Computed values

compound & symmetry & theory & result \\
\hline
coccinite (HgI₂) & - & r2SCAN+rVV10 & mean Hg on-site force constant 64 N/m; mean I on-site force constant 58 N/m \\
B2SeS2 & I41md & r2SCAN meta-GGA & mean B on-site force constant 242 N/m; mean Se on-site force constant 172 N/m; mean S on-site force constant 249 N/m \\
Ga₄B₆O₁₅ & #146 & r2SCAN meta-GGA & mean Ga on-site force constant 313 N/m; mean B on-site force constant 622 N/m; mean O on-site force constant 390 N/m \\
AgAlO₂ & #194 & r2SCAN meta-GGA & mean Ag on-site force constant 160 N/m; mean Al on-site force constant 307 N/m; mean O on-site force constant 258 N/m \\
β-SbO₂ & - & r2SCAN meta-GGA & mean Sb on-site force constant 396 N/m; mean O on-site force constant 225 N/m \\
Ga₅P₃Te₂S & #25 & r2SCAN meta-GGA & mean Ga on-site force constant 155 N/m; mean P on-site force constant 187 N/m; mean Te on-site force constant 133 N/m; mean S on-site force constant 123 N/m \\
K₃AuSe₂ & #167 & r2SCAN+rVV10 & mean K on-site force constant 31 N/m; mean Au on-site force constant 120 N/m; mean Se on-site force constant 89 N/m \\
ordered Ba₀.₅Ca₀.₅RuO₄ & #148 & r2SCAN meta-GGA & mean Ba on-site force constant 55 N/m; mean Ca on-site force constant 118 N/m; mean Ru on-site force constant 707 N/m; mean O on-site force constant 218 N/m \\
Heusler Ru₂HfSn & - & r2SCAN meta-GGA & mean Ru on-site force constant 211 N/m; mean Hf on-site force constant 217 N/m; mean Sn on-site force constant 200 N/m \\
Ag3Hf2F14 & P-1 & r2SCAN meta-GGA & mean Ag on-site force constant 211 N/m; mean Hf on-site force constant 450 N/m; mean F on-site force constant 120 N/m \\
ordered Mg₀.₅Cd₀.₂₅Zn₀.₂₅Se & #121 & r2SCAN+rVV10 & mean Mg on-site force constant 101 N/m; mean Cd on-site force constant 90 N/m; mean Zn on-site force constant 97 N/m; mean Se on-site force constant 122 N/m \\
MoCoB & #62 & r2SCAN meta-GGA & mean Mo on-site force constant 285 N/m; mean Co on-site force constant 258 N/m; mean B on-site force constant 182 N/m \\
YTeO₄F & #12 & r2SCAN meta-GGA & mean Y on-site force constant 225 N/m; mean Te on-site force constant 862 N/m; mean O on-site force constant 242 N/m; mean F on-site force constant 104 N/m \\
HoHO & #216 & r2SCAN meta-GGA & mean Ho on-site force constant 227 N/m; mean O on-site force constant 162 N/m; mean H on-site force constant 76 N/m \\
Ru₄Al₃B₂ & #123 & r2SCAN meta-GGA & mean Ru on-site force constant 284 N/m; mean Al on-site force constant 158 N/m; mean B on-site force constant 170 N/m \\
BiGaO₃ & #26 & r2SCAN meta-GGA & mean Bi on-site force constant 197 N/m; mean Ga on-site force constant 290 N/m; mean O on-site force constant 189 N/m \\
FeTiO₃ & #9 & r2SCAN+U & mean Fe on-site force constant 157 N/m; mean Ti on-site force constant 340 N/m; mean O on-site force constant 192 N/m \\
HoAsO₄ & #141 & r2SCAN meta-GGA & mean Ho on-site force constant 242 N/m; mean As on-site force constant 809 N/m; mean O on-site force constant 274 N/m \\
4H-PbI₂ & #186 & r2SCAN+rVV10 & mean Pb on-site force constant 53 N/m; mean I on-site force constant 40 N/m \\
ZnNiP₄O₁₂ & #15 & r2SCAN+U & mean Zn on-site force constant 132 N/m; mean Ni on-site force constant 206 N/m; mean P on-site force constant 1037 N/m; mean O on-site force constant 399 N/m \\
cubic FeGe & - & r2SCAN meta-GGA & mean Fe on-site force constant 131 N/m; mean Ge on-site force constant 139 N/m \\
LaIrIn₅ & #123 & r2SCAN meta-GGA & mean La on-site force constant 123 N/m; mean Ir on-site force constant 142 N/m; mean In on-site force constant 87 N/m \\
Al₆Ge₅ & #167 & r2SCAN meta-GGA & mean Al on-site force constant 106 N/m; mean Ge on-site force constant 138 N/m \\
CrMoSiO₆ & #102 & r2SCAN+U & mean Cr on-site force constant 371 N/m; mean Mo on-site force constant 532 N/m; mean Si on-site force constant 396 N/m; mean O on-site force constant 289 N/m \\
Ba₄Ga₂O₇ & #14 & r2SCAN meta-GGA & mean Ba on-site force constant 98 N/m; mean Ga on-site force constant 361 N/m; mean O on-site force constant 151 N/m \\
SrAlTaO5 & C2/c & r2SCAN meta-GGA & mean Sr on-site force constant 128 N/m; mean Al on-site force constant 420 N/m; mean Ta on-site force constant 517 N/m; mean O on-site force constant 244 N/m \\
CoSi(BO₃)₂ & #148 & r2SCAN+U & mean Co on-site force constant 163 N/m; mean Si on-site force constant 466 N/m; mean B on-site force constant 637 N/m; mean O on-site force constant 400 N/m \\
double perovskite Ca₂ScOsO₆ & - & r2SCAN meta-GGA & mean Ca on-site force constant 115 N/m; mean Sc on-site force constant 257 N/m; mean Os on-site force constant 650 N/m; mean O on-site force constant 199 N/m \\
Sr₃InP₃ & #62 & r2SCAN+rVV10 & mean Sr on-site force constant 76 N/m; mean In on-site force constant 124 N/m; mean P on-site force constant 98 N/m \\
ordered Mg₀.₇₅Hg₀.₂₅S & #215 & r2SCAN meta-GGA & mean Mg on-site force constant 111 N/m; mean Hg on-site force constant 73 N/m; mean S on-site force constant 124 N/m \\
spodiosite-type Ca₂(AsO₄)Cl & - & r2SCAN meta-GGA & mean Ca on-site force constant 105 N/m; mean As on-site force constant 821 N/m; mean O on-site force constant 255 N/m; mean Cl on-site force constant 55 N/m \\
melilite-type Ba₂MnGe₂O₇ & - & r2SCAN+U & mean Ba on-site force constant 94 N/m; mean Mn on-site force constant 175 N/m; mean Ge on-site force constant 584 N/m; mean O on-site force constant 221 N/m \\